[r2SCAN on r2SCAN+rVV10 geometries] hydrogenated amorphous silicon carbide (a-SiC:H, 42 at.% H, Si40C44H60 cell), reaction Si-H + HBr → Si-Br + H2 of one molecule with one Si-H bond, typical Si–H bond of 1.48 Å, attacked Si: 1 H, 1 C, 2 Si, leaving H: 1 Si (remark: barely checked against measurements; the glass is a bond-switching model; probably about 0.2 eV too low, to judge by coupled cluster on molecules; the highest of 2 saddles; includes a lasting rearrangement of the glass; a higher saddle may lie on the way): E(TS) − E(free molecule) − E(empty glass) = 2.13 eV
[r2SCAN+rVV10] amorphous phase of Si4O5N2, reaction Si-O + HCl → Si-Cl + H-O of one molecule with one Si-O bond, for one representative 1.61 Å Si–O bond, attacked Si coordinated by 2 O and 2 N, leaving O by 2 Si, Si–O–Si angle 167° (remark: barely checked against measurements; a learned potential made the glass; probably about 0.2 eV too low, to judge by coupled cluster on molecules; the highest of 2 saddles; a higher saddle may lie on the way): E(TS) − E(free molecule) − E(empty glass) = 1.49 eV, transition-state energy above the molecule's lowest state beside the bond = 1.02 eV
[r2SCAN+rVV10] amorphous silicon oxycarbide with 9% C and no H (modelled as Si42C10O64), reaction Si-C + H2S → Si-SH + H-C of one molecule with one Si-C bond, at one 2.05 Å bond picked for a low transition state, with the attacked Si bonded to 2 O and 2 C, and the leaving C to 4 Si at angles of 100°, 101° and 113° to the bond (remark: barely checked against measurements; the glass is a bond-switching model; probably about 0.2 eV too low, to judge by coupled cluster on molecules): E(TS) − E(free molecule) − E(empty glass) = 1.52 eV, transition-state energy above the molecule's lowest state beside the bond = 1.98 eV
[r2SCAN on r2SCAN+rVV10 geometries] a-SiO_x with x = 1.75 (simulation cell: Si40O70), reaction Si-O + HBr → Si-Br + H-O of one molecule with one Si-O bond, one typical site, bond length 1.63 Å, attacked Si bound to 3 O and 1 Si, leaving O bound to 2 Si with a bond angle of 147° (remark: barely checked against measurements; the glass is a bond-switching model; probably about 0.2 eV too low, to judge by coupled cluster on molecules; the attacked bond doesn't fully break; a higher saddle may lie on the way): E(TS) − E(free molecule) − E(empty glass) = 1.89 eV, transition-state energy above the molecule's lowest state beside the bond = 0.74 eV
[HSE06-D3(BJ)//r2SCAN+rVV10 with a ωB97M-V cluster correction] β-Si3N4(0001) slab capped with 6.0 NH2/nm² and 6.0 NH/nm², etch step (*N)2(*NH)Si(SH) + HF(g) + H2O(g) → (*N)2SiF(SH) + *NH2 + H2O(g) (HF breaking the Si-N back bond (to *NH), with H2O as the proton's relay), 1.50 nm² supercell (remark: r2SCAN+rVV10 missed its lab check on barriers; a higher saddle may lie on the way; the path runs on past a lower adduct): saddle-point energy relative to the separated-reactant asymptote = 0.93 eV, ΔE‡_rev (from an intermediate) = 1.25 eV
[r2SCAN+rVV10] H-containing amorphous SiOCN (11 at.% H, simulated as Si40O40N18C10H14), reaction Si-O + HCl → Si-Cl + H-O of one molecule with one Si-O bond, at one Si–O–Si bridge of 144° chosen for a low-energy transition state and product, scissile bond 1.63 Å, 4 O around the attacked Si, 2 Si around the leaving O (remark: barely checked against measurements; the glass is a bond-switching model; probably about 0.2 eV too low, to judge by coupled cluster on molecules): E(TS) − E(free molecule) − E(empty glass) = 0.35 eV, transition-state energy above the molecule's lowest state beside the bond = 0.89 eV
[PBE0-D3(BJ) on r2SCAN+rVV10 geometries] amorphous GeSe, reaction Ge-Se + HF → Ge-F + H-Se of one molecule with one Ge-Se bond, at one 2.55 Å bond picked for a low transition state, with the attacked Ge bonded to 2 Se, and the leaving Se to 2 Ge at an angle of 107° to the bond (remark: barely checked against measurements; a learned potential made the glass; probably about 0.2 eV too low, to judge by coupled cluster on molecules; the attacked bond doesn't fully break): E(TS) − E(free molecule) − E(empty glass) = 0.43 eV, transition-state energy above the molecule's lowest state beside the bond = 0.67 eV
[PBE0-D3(BJ) on r2SCAN+rVV10 geometries] BPSG with an atomic ratio B:P:Si = 3:2:14 (modeled as Si28B6P4O75), reaction B-O + H2S → B-SH + H-O of one molecule with one B-O bond, one site chosen for a low-lying TS, bond length 1.37 Å, attacked B neighbors: 3 O, leaving O neighbors: 1 B + 1 Si, B–O–Si angle: 118° (remark: barely checked against measurements; the glass is a bond-switching model; probably about 0.2 eV too low, to judge by coupled cluster on molecules; the attacked bond doesn't fully break; a higher saddle may lie on the way): E(TS) − E(free molecule) − E(empty glass) = 1.00 eV, transition-state energy above the molecule's lowest state beside the bond = 1.51 eV
[RPBE//r2SCAN+rVV10] NH2-terminated α-cristobalite SiO2(101) at 4.9 NH2 nm⁻², etch step (*O)SiF3 + HF(g) + H2O(g) → *OH + H2O(g) + SiF4(g) (HF breaking the last Si-O back bond, with H2O as the proton's relay; once the site has reacted with 2 HF), 1.63 nm² supercell (remark: r2SCAN+rVV10 missed its lab check on barriers; a higher saddle may lie on the way; a lower path may exist; the saddle covers only a later part of the step; the surface is metastable, as it has a lower form): saddle-point energy relative to the separated-reactant asymptote = 0.75 eV
[PBE0-D3(BJ) on r2SCAN+rVV10 geometries] OSG (SiCOH) with a Si-CH2-Si to Si-O-Si ratio of 1:3 (Si32C16O48H32 cell), reaction Si-C + HBr → Si-Br + H-C of one molecule with one Si-C bond, scissile bond of 1.87 Å chosen to give a low-energy transition structure, attacked Si center bearing 2 O and 2 C, departing C bearing 2 H and 2 Si, angled 109°, 110° and 111° from that bond (remark: barely checked against measurements; the glass is a bond-switching model; probably about 0.2 eV too low, to judge by coupled cluster on molecules; the highest of 2 saddles): E(TS) − E(free molecule) − E(empty glass) = 0.94 eV, transition-state energy above the molecule's lowest state beside the bond = 1.48 eV
[PBE0-D3(BJ) on r2SCAN+rVV10 geometries] amorphous Nb2O5, reaction Nb-O + CH3OH → Nb-OCH3 + H-O of one molecule with one Nb-O bond, lowest found in a search over such bonds (remark: barely checked against measurements; a learned potential made the glass; probably about 0.2 eV too low, to judge by coupled cluster on molecules; the search is unsure in glasses with a metal; the attacked bond doesn't fully break): E(TS) − E(free molecule) − E(empty glass) = -0.38 eV
[r2SCAN on r2SCAN+rVV10 geometries] amorphous ZnSnO3, reaction Sn-O + H2 → Sn-H + H-O of one molecule with one Sn-O bond, mean over 2 typical bonds (remark: barely checked against measurements; a learned potential made the glass; probably about 0.2 eV too low, to judge by coupled cluster on molecules; the search is unsure in glasses with a metal; reducing the cations instead may be far more favourable; many such bonds gave no path; the molecule may have easier ways to react; at some sites the attacked bond doesn't fully break): E(TS) − E(free molecule) − E(empty glass) = 1.95 eV
[r2SCAN on r2SCAN+rVV10 geometries] amorphous phase of SrTiO3, reaction Sr-O + NH3 → Sr-NH2 + H-O of one molecule with one Sr-O bond, at one 2.54 Å bond chosen for a low-lying TS, where the attacked Sr has 6 O neighbors and the leaving O has 1 Ti and 3 Sr, at 98°, 109° and 133° to the bond (remark: barely checked against measurements; a learned potential made the glass; other bonds change too; probably about 0.2 eV too low, to judge by coupled cluster on molecules; the search is unsure in glasses with a metal; the attacked bond doesn't fully break): E(TS) − E(free molecule) − E(empty glass) = 0.50 eV, transition-state energy above the molecule's lowest state beside the bond = 0.54 eV
[rev-vdW-DF2 on r2SCAN+rVV10 geometries] amorphous Si52N56H16 (a model of Si-rich SiN:H at 13 at.% H concentration), reaction Si-Si + NH3 → Si-NH2 + H-Si of one molecule with one Si-Si bond, lowest obtained in a survey of bonds of the same type (remark: barely checked against measurements; the glass is a bond-switching model; probably about 0.2 eV too low, to judge by coupled cluster on molecules; a higher saddle may lie on the way): E(TS) − E(free molecule) − E(empty glass) = 0.66 eV
[r2SCAN on r2SCAN+rVV10 geometries] OSG (SiCOH) with one methyl group per Si atom (modeled as Si22C22O33H66), reaction Si-O + H2S → Si-SH + H-O of one molecule with one Si-O bond, for one representative 1.63 Å Si–O bond, attacked Si coordinated by 3 O and 1 C, leaving O by 2 Si, Si–O–Si angle 133° (remark: barely checked against measurements; the glass is a bond-switching model; probably about 0.2 eV too low, to judge by coupled cluster on molecules): E(TS) − E(free molecule) − E(empty glass) = 2.03 eV, transition-state energy above the molecule's lowest state beside the bond = 1.75 eV